{"compound": "rutile (TiO₂)", "observed": "band gap 3.0 eV (rutile)", "method": "DFT (LDA)", "calculated band gap [eV]": 1.77}
{"compound": "MoNbTi₂O₈", "space_group": "C2/m, #12", "system": "-1% (010) biaxial strain", "method": "DFT-PBEsol", "net spin moment [μ_B/atom]": 0.17}